Calculated properties

rev-vdW-DF2 gives incoming O atom adsorbed on Rh(111) with 3.0 PF₃ per nm² already on the surface (lateral cell area: 1.01 nm²) a shortest bond from adsorbate O to surface Rh of 1.98 Å.